transition-state theory with Eckart tunneling on PW6B95-D3(BJ)//ωB97X-D3(BJ) gives the ligand-exchange pathway from BBr3 + AlI3 to BBr2I + AlBrI2 in the gas phase (remark: not checked against measurements; overstated, as the saddle lies below the reactants) a log10 rate constant (cm3 molecule-1 s-1, 100 °C, high-P limit) of -12.6, a log10 rate constant (cm3 molecule-1 s-1, 200 °C, high-P limit) of -13.3, a log10 rate constant (cm3 molecule-1 s-1, 300 °C, high-P limit) of -13.7 and a log10 rate constant (cm3 molecule-1 s-1, 400 °C, high-P limit) of -14.0.

r2SCAN on HSE06 geometries gives the complex formed by a substitutional C impurity at the Si site and a substitutional Zr impurity at the Si site in alpha-quartz silicon dioxide (P3221, no. 154) (charge state +1, total spin 1/2, approximate point group C1) a net unpaired spin on all carbon atoms combined of 0.00 electrons, a net unpaired spin on all oxygen atoms combined of 1.01 electrons, a net unpaired spin on all silicon atoms combined of -0.01 electrons and a net unpaired spin on all zirconium atoms combined of 0.00 electrons.